Within r²SCAN with HSE06 band edges, an O vacancy in Al2Ge2O7 (No. 15) (lattice site 4e (0, 0.67, 0.25), growth environment where the defect forms most readily) is found to have a midgap formation energy of 0.62 eV.